Within rev-vdW-DF2//r²SCAN+rVV10, the reaction O-H* + TiI4 → O-TiI3* + HI on methyl-functionalized amorphous SiO2 (model of SiOCH) with 2.8 Si-CH3/nm² and 1.4 OH/nm² (1.45 nm² cell) (remark: r2SCAN+rVV10 missed its lab check on barriers; one patch of a glass that a learned potential made; the slab may have a lower form) is found to have an activation barrier (from the adsorbed state) of 0.51 eV and a transition-state energy (relative to the separated reactants) of -0.04 eV.
The etch step (*N)2(*NH)Si(OH) + HF(g) → (*N)2SiF(OH)···*NH2 (HF adding across the Si-N back bond (to *NH), with a neighbouring group of the surface as the proton's relay) on OH/NH-terminated β-Si3N4(0001) (6.0 OH/nm², 6.0 NH/nm²) (1.50 nm² cell) was studied in HSE06-D3(BJ)//r²SCAN+rVV10 (remark: r2SCAN+rVV10 missed its lab check on barriers; the surface is metastable, as it has a lower form), where its activation barrier (from the adsorbed state) equals 1.18 eV, its transition-state energy (relative to the separated reactants) equals 0.69 eV and its reverse barrier equals 0.18 eV.
Within HSE06-D3(BJ)//r²SCAN+rVV10, the reaction GeH3Cl(g) → GeH3* + Cl* (dissociative adsorption) at the two atoms of one dimer (bare Si and bare Si) on otherwise passivated Si(001)-(2×1):H surface (2.36 nm² cell) (remark: r2SCAN+rVV10 missed its lab check on barriers) is found to have an activation barrier (from the adsorbed state) of 0.10 eV, a transition-state energy (relative to the separated reactants) of -0.55 eV and a reverse barrier of 2.41 eV.
The etch step (*Ge)(*Si)Si(OH)2 + H2O(g) → (*Si)Si(OH)3 + *GeH (H2O breaking the Si-Ge back bond; once the site has reacted with 1 H2O) on H-terminated Si0.5Ge0.5(100)-(2×1) with one H per dimer atom (at the Si that starts bonded to O at 1.64, O at 1.65, Si at 2.36 and Ge at 2.40 Å, whose 2.40 Å bond breaks, 1.22 nm² cell) was studied in RPBE//r²SCAN+rVV10 (remark: r2SCAN+rVV10 missed its lab check on barriers; one random arrangement of the alloy), where its activation barrier (from the adsorbed state) equals 1.31 eV, its transition-state energy (relative to the separated reactants) equals 1.11 eV and its reverse barrier equals 1.17 eV.